Relaxed structures from a DFT study of C on O's site next to interstitial H in HfO2 (Pca21); on the O site with 3 Hf at a mean 2.10 Å

They can include metastable forms, forms that only their symmetry keeps from distorting, and reference structures, such as a clean host or a free molecule. Many lattices were held, and may come from another functional. Learned potentials proposed many of the starting structures, and made any amorphous part.

A supercell with the defect (1 C, 1 H, 48 Hf and 95 O atoms, net moment 1 μB), relaxed in HSE06:
145
Lattice="-5.2461 -10.0602 5.0588 -5.2461 5.0301 -10.1176 5.2461 -5.0301 -10.1176" pbc="T T T"
Hf -0.199 -1.138 -17.77
O -1.427 0.252 -16.468
O -1.392 -4.864 -16.427
C -0.561 -2.154 -15.776
Hf -2.45 -6.221 -15.157
Hf -2.506 -1.09 -15.188
Hf 0.214 -4.044 -15.128
H -0.08 -1.51 -15.029
O -3.829 -5.211 -13.91
O -1.209 -4.891 -13.882
O -3.861 -0.173 -13.903
O -1.244 0.222 -13.911
O -4.545 -7.883 -13.37
O -1.918 -7.22 -13.354
O -4.543 -2.859 -13.358
O -1.943 -2.149 -13.362
O 0.701 -2.929 -13.267
Hf -2.803 -8.9 -12.639
Hf -5.419 -6.196 -12.642
Hf -0.173 -6.239 -12.602
Hf 2.452 -3.853 -12.625
Hf -2.793 -3.848 -12.635
Hf -0.193 -1.202 -12.643
Hf -2.796 1.183 -12.635
O -4.034 -10.251 -11.408
O -1.407 -9.877 -11.384
O -4.031 -5.215 -11.382
O 1.216 -5.229 -11.362
O -1.412 -4.85 -11.371
O 3.845 -4.847 -11.39
O -4.031 -0.184 -11.38
O -1.406 0.182 -11.384
O -3.334 -7.895 -10.833
O -5.944 -7.182 -10.824
O -0.711 -7.21 -10.811
O -3.329 -2.86 -10.831
O 1.936 -2.876 -10.793
O -5.95 -2.166 -10.823
O -0.712 -2.172 -10.829
O -3.327 2.172 -10.831
Hf -2.445 -11.253 -10.118
Hf -5.082 -8.883 -10.123
Hf 0.18 -8.899 -10.103
Hf -2.458 -6.206 -10.104
Hf 2.784 -6.196 -10.121
Hf -5.072 -3.859 -10.113
Hf 0.17 -3.858 -10.112
Hf -2.455 -1.168 -10.109
Hf -5.071 1.179 -10.105
O -3.85 -10.267 -8.864
O -1.219 -9.882 -8.859
O -3.842 -5.221 -8.853
O -6.46 -4.839 -8.857
O 4.002 -4.807 -8.885
O -3.847 -0.184 -8.851
O -1.221 0.192 -8.86
O 1.394 -5.225 -8.844
O -1.221 -4.844 -8.849
O -6.462 0.193 -8.844
O -1.916 -12.23 -8.3
O -4.542 -7.896 -8.309
O 0.709 -7.897 -8.294
O -7.169 -7.186 -8.298
O -1.921 -7.205 -8.296
O 3.327 -7.191 -8.312
O -4.54 -2.868 -8.298
O 0.689 -2.853 -8.307
O -7.162 -2.172 -8.304
O -1.926 -2.166 -8.299
O -4.532 2.188 -8.318
Hf -0.171 -11.229 -7.582
Hf -2.807 -8.901 -7.589
Hf 2.46 -8.88 -7.568
Hf -5.422 -6.207 -7.586
Hf -0.182 -6.209 -7.584
Hf -8.043 -3.864 -7.59
Hf -2.797 -3.86 -7.578
Hf 2.43 -3.83 -7.599
Hf -5.425 -1.189 -7.591
Hf -0.179 -1.16 -7.592
Hf -2.803 1.18 -7.576
O -4.032 -10.261 -6.333
O 1.224 -10.236 -6.32
O -1.403 -9.867 -6.331
O -9.272 -5.216 -6.334
O -4.032 -5.229 -6.325
O 1.199 -5.2 -6.321
O -6.651 -4.843 -6.327
O -1.411 -4.847 -6.321
O -3.987 -0.26 -6.334
O -1.391 0.19 -6.331
O -0.703 -12.222 -5.777
O -3.325 -7.901 -5.779
O 1.941 -7.863 -5.776
O -5.953 -7.205 -5.777
O -0.697 -7.198 -5.768
O -8.572 -2.859 -5.784
O -3.315 -2.888 -5.753
O 1.91 -2.854 -5.771
O -5.942 -2.176 -5.765
O -0.701 -2.17 -5.785
O -3.302 2.116 -5.741
Hf 0.177 -13.908 -5.068
Hf -2.447 -11.226 -5.056
Hf -5.071 -8.893 -5.063
Hf -7.69 -6.203 -5.056
Hf -2.449 -6.21 -5.054
Hf -5.068 -3.867 -5.051
Hf -2.419 -1.194 -5.056
Hf 0.184 -8.88 -5.05
Hf 0.16 -3.846 -5.044
O -3.842 -10.246 -3.804
O -1.209 -9.867 -3.803
O -9.086 -5.2 -3.82
O -3.839 -5.232 -3.793
O -6.46 -4.853 -3.797
O -1.219 -4.85 -3.793
O -3.794 -0.251 -3.752
O -1.203 0.177 -3.799
O -1.925 -12.204 -3.233
O -4.544 -7.895 -3.248
O -7.167 -7.196 -3.237
O -1.918 -7.202 -3.241
O -4.546 -2.884 -3.23
O 0.709 -2.855 -3.243
O -1.898 -2.194 -3.249
Hf -2.801 -8.888 -2.526
Hf -5.419 -6.207 -2.523
Hf -0.181 -6.205 -2.514
Hf -2.798 -3.866 -2.524
Hf -0.173 -1.173 -2.521
O -4.026 -10.248 -1.273
O -1.405 -9.863 -1.269
O -4.03 -5.225 -1.26
O -1.41 -4.843 -1.261
O -3.326 -7.891 -0.717
O -5.946 -7.201 -0.714
O -3.334 -2.861 -0.721
O -0.708 -2.164 -0.707
Hf -2.448 -11.231 0.001
Hf -5.069 -8.891 0.004
Hf -2.45 -6.203 0.009
O -3.835 -10.246 1.257
O -3.834 -5.216 1.271
O -4.538 -7.888 1.814
